Simulation summary

Compound, Space group, Method, Remark, Mixing enthalpy with respect to P2/m ScInN2 and P2/m AlInN2 [meV/atom]
Sc2AlIn3N6, P2/m, DFT-LDA, doubtful: it includes the strain energy of another functional's geometry, 17.93